First-principles data

Within rev-vdW-DF2, C2H4/NiAl(110), clean surface (undissociated, 1.08 molecules/nm²) is found to have a shortest interfacial C-Ni bond, adsorbate C to substrate Ni of 2.10 Å.
SiH2OC(CH3)(CHC(CH3)(O))/Ni(111) was studied in rev-vdW-DF2 (remark: some starts fell apart, so it may be short-lived), where its nearest-neighbour C_ads–Ni_surf distance equals 2.01 Å, its nearest-neighbour O_ads–Ni_surf distance equals 1.97 Å, its nearest-neighbour Si_ads–Ni_surf distance equals 2.20 Å, its nearest-neighbour H_ads–Ni_surf distance equals 1.54 Å, its maximum C-C bond length within the adsorbate equals 1.51 Å and its longest C-O bond length in the adsorbate equals 1.40 Å.
adsorbed CH3C(CH2)NC(CH3)NC(CH2)CH2 on the Ni-terminated (100) surface of δ-Ni2Si (axis convention b < a < c) was studied in rev-vdW-DF2, where its nearest-neighbour C_ads–Ni_surf distance equals 2.02 Å, its nearest-neighbour N_ads–Si_surf distance equals 1.84 Å, its nearest-neighbour N_ads–Ni_surf distance equals 1.93 Å, its maximum C-C bond length within the adsorbate equals 1.51 Å and its longest C-N bond length in the adsorbate equals 1.45 Å.